Compound & Symmetry & Case & Theory & Remark & Result \\
\hline
4H-silicon carbide & - & Mg_Si-Mg_Si pair, 4H polytype, charge +1, spin 5/2, on the hexagonal site of Si and the quasi-cubic site of Si, about Cs symmetry, nucleus: C with 3 Si at 1.85 Å and 1 Mg at 2.11 Å, 3.24 Å from the atom with the most spin & PBEsol on HSE06 geometries & not a gapped ground state in this method & ¹³C Fermi contact term a 5.18 MHz; dipolar ¹³C hyperfine coupling constant T (A∥ = a_iso + 2T) 5.86 MHz; N↑ − N↓ in the atom's Voronoi cell 0.338 electrons \\
cubic carbon (C) & Fd-3m & O_C-B_C pair, charge -2, spin 1/2, about C1 symmetry, nucleus: C with 4 C at 1.53 to 1.55 Å, 2.33 Å from the atom with the most spin, the higher in isotropic coupling's size of 2 such & HSE & - & ¹³C Fermi contact term a 47.2 MHz; dipolar ¹³C hyperfine coupling constant T (A∥ = a_iso + 2T) 3.80 MHz; N↑ − N↓ in the atom's Voronoi cell 0.036 electrons; integrated s spin density inside the atomic PAW sphere 0.007 electrons; p-orbital spin population in the atom's PAW sphere 0.018 electrons \\